| Formula | System | Theory | min. Ru-Al bond distance [Å] | Longest Ru–Al bond [Å] | Ru-Ru bond length (min) [Å] | Longest Ru-Ru bond distance [Å] | Ru–O bond length to the adsorbate [Å] |
|---|---|---|---|---|---|---|---|
| pristine RuAl(110) | surface Ru atom (bonded to 6 Al and 4 Ru, and to O of the adsorbate; 0.1 Å above the adsorbate-free surface's top heavy atom) beside intact adsorbed CO2, θ = 1.00 nm⁻² | r2SCAN+rVV10 | 2.57 | 2.66 | 2.96 | 3.05 | 2.18 |